First-principles data

HSE06 on r2SCAN geometries predicts that an O atom (bonded to 1 In, 1 Ga and 2 Zn; 3.79 Å from the defect) at interstitial H (charge -1; as a hydroxyl; nearest metals Zn at 2.4 Å, Ga at 2.5 Å, Ga at 2.6 Å, In at 2.8 Å and Ga at 2.8 Å) in non-crystalline In–Ga–Zn oxide with [In]:[Ga]:[Zn] = 2:1:2 (remark: such values missed their lab check; a learned potential made the glass; the structure isn't a minimum in HSE06; it may ionize in a larger cell; metals trap two of the electrons, and in HSE06 such forms are almost never as stable as charge +1; includes a lasting rearrangement of the glass; the sign means little, as η is near 1) has a quadrupole coupling C_Q of ¹⁷O of 2.29 MHz. HSE06 on r2SCAN geometries gives an O atom (neighbours Zn at 2.01 Å (which has 3 O), Ga at 2.03 Å (3 O), In at 2.16 Å (5 O), In at 2.40 Å (6 O); 2.63 Å from the defect) at an O vacancy holding one H (charge -1; as H on metal; the missing O was bonded to 2 Ga and 1 Zn; nearest metals Zn at 1.7 Å, Ga at 1.7 Å, Ga at 2.9 Å, Ga at 3.5 Å and In at 3.8 Å) in low-density amorphous InGaZnO4 (4.75 g/cm³) (remark: such values missed their lab check; a learned potential made the glass; metals trap two of the electrons, and in HSE06 such forms are almost never as stable as charge +1) a quadrupole coupling C_Q of ¹⁷O of 2.46 MHz and a field-gradient asymmetry η of 0.16. r2SCAN predicts that an O atom (bonded to 2 In, 1 Ga and 1 Zn; 3.86 Å from the defect) at an O vacancy (charge 0; the missing O was bonded to 3 In; nearest metals In at 1.9 Å, In at 1.9 Å, In at 2.0 Å, Ga at 3.5 Å and In at 3.8 Å) in non-crystalline In–Ga–Zn oxide with [In]:[Ga]:[Zn] = 3:1:1 (remark: such values missed their lab check; a learned potential made the glass) has a quadrupole coupling C_Q of ¹⁷O of 2.95 MHz and a field-gradient asymmetry η of 0.51. LAK on r2SCAN geometries gives an O atom (bonded to 1 In, 1 Ga and 2 Zn; 3.28 Å from the defect) at an O vacancy (charge 0; the missing O was bonded to 1 In and 3 Zn; nearest metals In at 1.5 Å, Zn at 1.5 Å, Zn at 2.4 Å, Zn at 2.9 Å and In at 3.5 Å) in non-crystalline In–Ga–Zn oxide with [In]:[Ga]:[Zn] = 5:1:6 (remark: such values missed their lab check; a learned potential made the glass; it may ionize in a larger cell) a quadrupole coupling C_Q of ¹⁷O of -3.04 MHz. HSE06 on r2SCAN geometries predicts that an O atom (bonded to 1 In, 1 Ga and 1 Zn; 3.48 Å from the defect) at an O vacancy holding one H (charge -1; as H on metal; the missing O was bonded to 2 In and 1 Ga; nearest metals In at 1.9 Å, In at 2.1 Å, Ga at 2.9 Å, In at 3.1 Å and Ga at 3.2 Å) in non-crystalline In–Ga–Zn oxide with [In]:[Ga]:[Zn] = 4:2:3 (remark: such values missed their lab check; a learned potential made the glass; it may ionize in a larger cell; metals trap two of the electrons, and in HSE06 such forms are almost never as stable as charge +1; includes a lasting rearrangement of the glass) has a quadrupole coupling C_Q of ¹⁷O of 4.38 MHz. LAK on r2SCAN geometries gives an O atom (neighbours Ga at 1.89 Å (which has 5 O), Ga at 1.92 Å (5 O), In at 2.13 Å (5 O); 2.59 Å from the defect) at an O vacancy holding one H (charge +1; as H on metal; the missing O was bonded to 3 In and 1 Ga; nearest metals Ga at 2.1 Å, In at 2.2 Å, In at 2.3 Å, In at 2.6 Å and Zn at 3.6 Å) in non-crystalline In–Ga–Zn oxide with [In]:[Ga]:[Zn] = 3:2:1 (remark: such values missed their lab check; a learned potential made the glass; the sign means little, as η is near 1) a quadrupole coupling C_Q of ¹⁷O of -4.56 MHz and a field-gradient asymmetry η of 0.90. HSE06 on r2SCAN geometries predicts that an O atom (bonded to 3 Ga at 1.84 to 2.15 Å) in amorphous GaZnO_x (Ga/Zn = 5/1) (quenched sample no. 1, free of defects) (remark: such values missed their lab check; a learned potential made the glass) has a quadrupole coupling C_Q of ¹⁷O of 6.09 MHz. r2SCAN predicts that an O atom (bonded to 2 Ga and 1 Zn; 2.88 Å from the defect) at an O vacancy (charge 0; the missing O was bonded to 2 Ga and 1 Zn; nearest metals Zn at 1.6 Å, Ga at 1.6 Å, Ga at 1.6 Å, Ga at 3.1 Å and Ga at 3.3 Å) in non-crystalline In–Ga–Zn oxide with [In]:[Ga]:[Zn] = 1:2:1 (remark: such values missed their lab check; a learned potential made the glass) has a quadrupole coupling C_Q of ¹⁷O of 5.27 MHz and a field-gradient asymmetry η of 0.42. LAK on r2SCAN geometries gives an O atom (bonded to 3 Ga; 2.74 Å from the defect) at an O vacancy holding one H (charge -1; as H on metal; the missing O was bonded to 3 Ga; nearest metals Ga at 1.3 Å, Ga at 1.6 Å, Ga at 2.6 Å, Ga at 3.5 Å and Ga at 3.5 Å) in amorphous Ga2O3 (remark: such values missed their lab check; a learned potential made the glass; metals trap two of the electrons, and in HSE06 such forms are almost never as stable as charge +1) a quadrupole coupling C_Q of ¹⁷O of 6.13 MHz. LAK on r2SCAN geometries predicts that an O atom (bonded to 3 In and 1 Ga at 1.99 to 2.58 Å) in non-crystalline In–Ga–Zn oxide with [In]:[Ga]:[Zn] = 2:2:1 (quenched sample no. 5, free of defects) (remark: such values missed their lab check; a learned potential made the glass) has a quadrupole coupling C_Q of ¹⁷O of 3.10 MHz. HSE06 on r2SCAN geometries predicts that an O atom (bonded to 2 In and 2 Zn; 2.98 Å from the defect) at interstitial H (charge +1; as a hydroxyl; nearest metals Zn at 2.3 Å, Ga at 2.5 Å, Zn at 2.5 Å, In at 2.6 Å and Zn at 2.9 Å) in amorphous In-Ga-Zn oxide (In:Ga:Zn = 1:1:4) (remark: such values missed their lab check; a learned potential made the glass; includes a lasting rearrangement of the glass; the sign means little, as η is near 1) has a quadrupole coupling C_Q of ¹⁷O of -3.46 MHz. HSE06 on r2SCAN geometries gives an O atom (bonded to 2 In and 1 Zn; 2.63 Å from the defect) at an O vacancy (charge +2; the missing O was bonded to 2 In and 2 Zn; nearest metals In at 2.2 Å, Zn at 2.5 Å, Zn at 2.5 Å, In at 2.7 Å and In at 3.2 Å) in amorphous InZnO_x (In/Zn = 1/3) (remark: such values missed their lab check; a learned potential made the glass) a quadrupole coupling C_Q of ¹⁷O of 3.26 MHz.